Simulation summary

With ωB97M-V//r2SCAN+rVV10, we obtain for Mo(CO)6 adsorbed on a full inhibitor layer of 2,2,6,6-tetramethyl-3,5-heptanedione (enol) (bound by Hthd + OH* → C11H19O2* + H2O; 1.4 per nm²), less one molecule per cell, on amorphous SiO2 with 4.1 OH per 100 Å² of surface (1.45 nm² cell) (remark: not checked against measurements; one patch of a glass that a learned potential made; the slab has a lower form) an E_ads of the molecule (negative = bound) of -0.89 eV.